WC run on Ba2PtAl [R3m] (remark: doubtful: it includes the strain energy of another functional's geometry) finished: heat of formation = -0.58 eV atom⁻¹
DFT-HSE06 run on TaCu [R-3m, no. 166] (remark: doubtful: it includes the strain energy of another functional's geometry) finished: heat of formation = 0.34 eV atom⁻¹
r2SCAN-L run on Ca3ZnO [Pm-3m, no. 221] finished: heat of formation = -1.30 eV atom⁻¹
PET-MAD-S 1.6 (machine-learned potential) run on BaPdAs [P-6m2, no. 187] finished: heat of formation = -1.08 eV atom⁻¹
DFT-r2SCAN run on Ag2GeSiTe4 [Fmm2, no. 42] finished: heat of formation = -0.04 eV atom⁻¹
MACE-MPA-0 (machine-learned potential) run on HgMg3S2Te2 [R3m, no. 160] finished: heat of formation = -0.89 eV atom⁻¹
DFT-PBEsol run on AgZnTe2 [I-42d, no. 122] finished: heat of formation = -0.12 eV atom⁻¹
DFT-HSE06 run on U2Fe3Si [P63/mmc, no. 194] (remark: doubtful: it includes the strain energy of another functional's geometry) finished: heat of formation = 0.29 eV atom⁻¹